PBE0-D3(BJ)//ωB97X-D3(BJ) predicts that the gas-phase dissociative electron attachment e⁻ + IrO2(OH)2 → IrO2(OH)⁻ + OH (remark: not checked against measurements) has a thermodynamic threshold (T = 0 K) of -0.53 eV. PBE0-D3(BJ)//ωB97X-D3(BJ) gives the reaction MoS2(g) + e⁻ → MoS⁺(g) + S⁻(g) + e⁻ (remark: not checked against measurements) a thermodynamic threshold (T = 0 K) of 9.89 eV. B2GP-PLYP-D3(BJ)//ωB97X-D3(BJ) predicts that the gas-phase dissociative ionization e⁻ + InH3(C2H4) → InH3 + C2H4⁺ + 2 e⁻ (remark: not checked against measurements) has a thermodynamic threshold (T = 0 K) of 10.63 eV. B2GP-PLYP-D3(BJ)//ωB97X-D3(BJ) gives the gas-phase dissociative electron attachment e⁻ + ZnMe(dmp) → Zn(dmp) + CH3⁻ (dmp: 3-dimethylaminopropyl) (remark: not checked against measurements) a thermodynamic threshold (T = 0 K) of 3.16 eV. r2SCAN-D4//ωB97X-D3(BJ) gives the gas-phase ion-pair formation e⁻ + AsH2(OSiMe3) → AsH(OSiMe3)⁺ + H⁻ + e⁻ (remark: not checked against measurements) a thermodynamic threshold (T = 0 K) of 9.86 eV. PBE0-D3(BJ)//ωB97X-D3(BJ) gives the gas-phase dissociative electron attachment e⁻ + ReO2Br → ReO2⁻ + Br (remark: not checked against measurements) a thermodynamic threshold (T = 0 K) of 1.71 eV. r2SCAN-D4//ωB97X-D3(BJ) predicts that the ionizing collision of an electron with a free SiHI2 molecule producing SiI2 + H⁺ + 2e (remark: not checked against measurements) has a thermodynamic threshold (T = 0 K) of 15.88 eV. r2SCAN-D4//ωB97X-D3(BJ) predicts that the gas-phase dissociative electron attachment e⁻ + PMe → P⁻ + CH3 (remark: not checked against measurements) has a thermodynamic threshold (T = 0 K) of 1.91 eV.